DFT (PBEsol) run on InBGaAl2As5 (R3m) finished: volume = 22 Å³/atom
PET-OMat-S (machine-learned potential) run on ordered GaSb0.5As0.5 (Pmn2_1) finished: volume = 27 Å³/atom